{"compound": "SiMe3Cl adsorbed on Si(111), with one CH3 on each top Si atom", "system": "intact molecule, surface coverage 0.87 nm^-2", "method": "r2SCAN+rVV10", "net Bader charge of the adsorbate [e]": 0.00, "adsorbate-induced shift of the vacuum level [eV]": -0.27}
{"compound": "Ir(EtCp)(chd) adsorbed on Ir(111) precovered with 5.0 O per nm²", "system": "1.61 nm² cell, chd: 1,3-cyclohexadiene", "method": "rev-vdW-DF2", "remark": "an adsorbed state may be short-lived", "net Bader charge of the adsorbate [e]": 0.46, "Δφ on adsorption [eV]": -1.59, "largest harmonic frequency of the adsorbed species [cm⁻¹]": 3153}
{"compound": "AlMe2Cl adsorbed on bare α-MoO3(010)", "system": "intact molecule, surface coverage 0.77 nm^-2", "method": "r2SCAN+rVV10", "remark": "the gap nearly closes, so it's sensitive to the cell and method; at best metastable, as a reacted form is lower in r2SCAN+rVV10", "net Bader charge of the adsorbate [e]": 0.23, "adsorbate-induced shift of the vacuum level [eV]": 0.14}
{"compound": "HfF4 on clean W(110)", "system": "intact molecule, surface coverage 0.88 nm^-2", "method": "r2SCAN+rVV10", "net Bader charge of the adsorbate [e]": -0.66, "ΔΦ [eV]": 0.12}
{"compound": "O atom adsorbed on Rh(111) at an O precoverage of 10.2 nm⁻²", "system": "slab cell with a surface area of 1.57 nm²", "method": "rev-vdW-DF2", "net Bader charge of the adsorbate [e]": -0.68, "Δφ on adsorption [eV]": 0.08, "largest harmonic frequency of the adsorbed species [cm⁻¹]": 521}
{"compound": "Si-terminated TiSi(210) slab with SiBrCH3 adsorbed (bulk axes b < c < a)", "method": "rev-vdW-DF2", "net Bader charge of the adsorbate [e]": -0.39, "work function change upon adsorption at one adsorbate per 0.97 nm² [eV]": -0.23, "largest harmonic frequency of the adsorbed species [cm⁻¹]": 3035}
{"compound": "ClF3 adsorbate on clean α-quartz SiO2(0001), siloxane-terminated", "system": "intact molecule, surface coverage 0.70 nm^-2", "method": "r2SCAN+rVV10", "net Bader charge of the adsorbate [e]": -0.02, "adsorbate-induced shift of the vacuum level [eV]": 0.17}
{"compound": "atomic oxygen adsorbed on ruthenium (0001) with iodine preadsorbed at 5.9 atoms/nm²", "system": "slab cell with a surface area of 1.02 nm²", "method": "rev-vdW-DF2", "net Bader charge of the adsorbate [e]": -0.86, "Δφ on adsorption [eV]": 0.17, "largest harmonic frequency of the adsorbed species [cm⁻¹]": 486}
{"compound": "SiH3(NiPr2)/Ge(100)-(2×1)-Cl (one Cl bonded to each dimer atom)", "system": "intact molecule, surface coverage 0.78 nm^-2", "method": "r2SCAN+rVV10", "remark": "at best metastable, as a reacted form is lower in r2SCAN+rVV10", "net Bader charge of the adsorbate [e]": 0.04, "adsorbate-induced shift of the vacuum level [eV]": -0.24}
{"compound": "H2 on mixed F/NH-terminated β-Si3N4(0001), 6.0 F and 6.0 NH per nm²", "system": "intact molecule, surface coverage 0.67 nm^-2", "method": "r2SCAN+rVV10", "net Bader charge of the adsorbate [e]": 0.01, "adsorbate-induced shift of the vacuum level [eV]": -0.01}
{"compound": "Cp adsorbed on Si-terminated CoSi2(111)", "method": "rev-vdW-DF2", "net Bader charge of the adsorbate [e]": -0.66, "work function change upon adsorption at one adsorbate per 1.12 nm² [eV]": -0.68, "largest harmonic frequency of the adsorbed species [cm⁻¹]": 3127}
{"compound": "surface-bound Ti(CH3C(CH2)CH3)(CH3)Cl2 on Al3Ti(110) with aluminum termination", "method": "rev-vdW-DF2", "net Bader charge of the adsorbate [e]": -2.35, "work function change upon adsorption at one adsorbate per 1.4 nm² [eV]": -0.03, "largest harmonic frequency of the adsorbed species [cm⁻¹]": 3003}
{"compound": "CF4 adsorbed on hydroxylated monoclinic ZrO2(-111) with 4.5 × 10¹⁴ bridging OH per cm²", "system": "intact molecule, surface coverage 0.75 nm^-2", "method": "r2SCAN+rVV10", "net Bader charge of the adsorbate [e]": -0.03, "adsorbate-induced shift of the vacuum level [eV]": -0.12}
{"compound": "CH2 on clean Co(0001)", "system": "intact molecule, surface coverage 1.19 nm^-2", "method": "r2SCAN+rVV10", "net Bader charge of the adsorbate [e]": -0.58, "ΔΦ [eV]": -0.33, "magnitude of the net Hirshfeld spin moment on the adsorbate [μ_B]": 0.04}
{"compound": "Mo(111) with adsorbed Mo(CO)", "method": "rev-vdW-DF2", "net Bader charge of the adsorbate [e]": -0.77, "work function change upon adsorption at one adsorbate per 1.2 nm² [eV]": 0.14, "largest harmonic frequency of the adsorbed species [cm⁻¹]": 1329}
{"compound": "SiH2(NMe2)2 adsorbed on hydroxylated α-Al2O3(0001), with 15.3 bridging OH per nm²", "system": "intact molecule, surface coverage 0.73 nm^-2", "method": "r2SCAN+rVV10", "net Bader charge of the adsorbate [e]": 0.04, "adsorbate-induced shift of the vacuum level [eV]": -0.15}
{"compound": "SiCl2SiCl3 adsorbed on the NiSi (010) facet terminated by nickel and silicon (b axis shortest, c axis longest)", "method": "rev-vdW-DF2", "net Bader charge of the adsorbate [e]": -0.73, "work function change upon adsorption at one adsorbate per 1.16 nm² [eV]": 0.52, "largest harmonic frequency of the adsorbed species [cm⁻¹]": 568}
{"compound": "TiI adspecies on the Si termination of C54 TiSi2(111)", "method": "rev-vdW-DF2", "net Bader charge of the adsorbate [e]": 0.69, "work function change upon adsorption at one adsorbate per 1.36 nm² [eV]": 0.32, "largest harmonic frequency of the adsorbed species [cm⁻¹]": 309}
{"compound": "clean MgO(100) with adsorbed HfCl4", "system": "intact molecule, surface coverage 0.71 nm^-2", "method": "r2SCAN+rVV10", "remark": "a bond of the surface opens", "net Bader charge of the adsorbate [e]": -0.40, "adsorbate-induced shift of the vacuum level [eV]": 0.95}
{"compound": "O2 on GaN(0001) with the top Ga atoms 75% NH2- and 25% NH3-covered", "system": "intact molecule, surface coverage 0.95 nm^-2", "method": "r2SCAN+rVV10", "remark": "the slab has an unscreened polarization field", "net Bader charge of the adsorbate [e]": -0.01, "adsorbate-induced shift of the vacuum level [eV]": -0.03, "magnitude of the net Hirshfeld spin moment on the adsorbate [μ_B]": 1.98}
{"compound": "SiH2SiH2 adsorption on Si-terminated MnP-type RhSi(011), axes ordered b < a < c", "method": "rev-vdW-DF2", "remark": "some starts fell apart, so it may be short-lived", "net Bader charge of the adsorbate [e]": 0.41, "work function change upon adsorption at one adsorbate per 1.58 nm² [eV]": -0.14, "largest harmonic frequency of the adsorbed species [cm⁻¹]": 2095}
{"compound": "cyclo[CCCHCHCCCHCH](ads) on IrAl(110), Al/Ir-terminated", "method": "rev-vdW-DF2", "net Bader charge of the adsorbate [e]": -1.79, "work function change upon adsorption at one adsorbate per 1.02 nm² [eV]": -0.96, "largest harmonic frequency of the adsorbed species [cm⁻¹]": 3085}
{"compound": "atomic N adsorbed on N/Ti-terminated TiN(100)", "method": "rev-vdW-DF2", "net Bader charge of the adsorbate [e]": -0.76, "work function change upon adsorption at one adsorbate per 1.07 nm² [eV]": 0.33, "largest harmonic frequency of the adsorbed species [cm⁻¹]": 685}
{"compound": "OH adsorbed on δ-Ni2Si(100) (b < a < c setting) with Ni termination", "method": "rev-vdW-DF2", "net Bader charge of the adsorbate [e]": -0.74, "work function change upon adsorption at one adsorbate per 1.05 nm² [eV]": -0.19, "largest harmonic frequency of the adsorbed species [cm⁻¹]": 3604}
{"compound": "trisilylamine adsorbed on bare NiAl(110)", "system": "intact molecule, surface coverage 1.08 nm^-2", "method": "r2SCAN+rVV10", "remark": "at best metastable, as a reacted form is lower in r2SCAN+rVV10", "net Bader charge of the adsorbate [e]": -0.07, "ΔΦ [eV]": -0.27}
{"compound": "acetic acid adsorbed on hydroxylated hexagonal La2O3(0001), with 10.0 OH per nm²", "system": "intact molecule, surface coverage 0.83 nm^-2", "method": "r2SCAN+rVV10", "remark": "one of several forms of this termination; the surface is metastable, as it has a lower form; at best metastable, as a reacted form is lower in r2SCAN+rVV10; a bond of the surface opens", "net Bader charge of the adsorbate [e]": -0.29, "adsorbate-induced shift of the vacuum level [eV]": 0.35}
{"compound": "EtSH adsorbed on bare cubic TaN(100), distorted", "system": "intact molecule, surface coverage 0.65 nm^-2", "method": "r2SCAN+rVV10", "remark": "the thin slab distorts; the surface is metastable, as it has a lower form", "net Bader charge of the adsorbate [e]": 0.01, "ΔΦ [eV]": -0.45}
{"compound": "aniline adsorbed on bare monoclinic WO3(001)", "system": "intact molecule, surface coverage 0.92 nm^-2", "method": "r2SCAN+rVV10", "net Bader charge of the adsorbate [e]": 0.15, "adsorbate-induced shift of the vacuum level [eV]": -0.64}
{"compound": "CH2OH surface species on ScSi(010) with Sc and Si in the topmost layer (axis lengths c < a < b)", "method": "rev-vdW-DF2", "net Bader charge of the adsorbate [e]": -0.69, "work function change upon adsorption at one adsorbate per 1.16 nm² [eV]": -0.14, "largest harmonic frequency of the adsorbed species [cm⁻¹]": 3651}
{"compound": "atomic Cu adsorbed on Al-terminated θ-CuAl2(001) precovered with 9.6 Cl per nm²", "system": "slab cell with a surface area of 1.46 nm²", "method": "rev-vdW-DF2", "remark": "the surface itself rearranges; the layer rearranges into a lower form than its reference; an adsorbed atom has sunk below the surface; an adsorbed state may be short-lived; may include a further rebuilding of the surface", "net Bader charge of the adsorbate [e]": -1.37, "Δφ on adsorption [eV]": 0.03, "largest harmonic frequency of the adsorbed species [cm⁻¹]": 184}
{"compound": "Cu(111) with adsorbed CHCHCHCC", "method": "rev-vdW-DF2", "net Bader charge of the adsorbate [e]": -0.94, "work function change upon adsorption at one adsorbate per 0.9 nm² [eV]": -0.50, "largest harmonic frequency of the adsorbed species [cm⁻¹]": 3048}
{"compound": "SiMe3Cl adsorbed on bare Si0.5Ge0.5(100), with buckled dimers (p(2×2))", "system": "intact molecule, surface coverage 0.82 nm^-2", "method": "r2SCAN+rVV10", "remark": "one random arrangement of the alloy; at best metastable, as a reacted form is lower in r2SCAN+rVV10", "net Bader charge of the adsorbate [e]": 0.02, "adsorbate-induced shift of the vacuum level [eV]": -1.07}